We ran revPBE on Ta2VNb3C6 (No. 12) (remark: doubtful: it includes the strain energy of another functional's geometry) and found that its mixing energy relative to TaNbC2 and VNbC2 in the C2/m structure is 5.338 meV/atom.